Calculated properties

We ran DFT (r2SCAN) on cubic TiGe₅₃ (space group F4̄3m, No. 216) and found that its modulus of rigidity (G) is 49 GPa and its modulus of elasticity is 120 GPa.
We ran r²SCAN+rVV10 on tetragonal LaMnSb₂ (space group P4/nmm, No. 129) and found that its calculated VBM–CBM gap is 0.00 eV.
When the (0001) surface plane of rhombohedral Pb₄Bi₂Te₇ (space group R3̄m, No. 166) is calculated with r²SCAN+rVV10, the surface formation energy is 0.15 J m⁻².
When orthorhombic Ca₆Tl₅ (space group Immm, No. 71) is calculated with r²SCAN+rVV10, the modulus of rigidity (G) is 19 GPa and the modulus of elasticity is 48 GPa.
When the (100) surface of HfSnO3 (space group Amm2) is calculated with r²SCAN+rVV10, the surface formation energy is 1.07 J m⁻².
When Pt on the Mn site in 8-MnP₄ (space group C2/c, No. 15) is calculated with r²SCAN, against HSE06's band edges, the energy separation between the deepest defect level and the nearest band edge is 0.30 eV.
When tetragonal Ni₄₇AuGe₁₆ (space group I4/mmm, No. 139) is calculated with DFT (r2SCAN), the calculated VBM–CBM gap is 0.00 eV.
We ran DFT (r2SCAN) on Zr2TcOs (space group Fm-3m) and found that its crystal elongation from the Wulff construction is 1, its flatness of the Wulff construction is 1, its percentage area of the main crystallographic form in the equilibrium habit is 45 %, its average surface energy γ_avg of the Wulff particle is 2.584 J m⁻², its formation energy ΔEf for a 5 nm crystallite is -0.208 eV/atom and its particle sphericity from the Wulff construction is 0.98.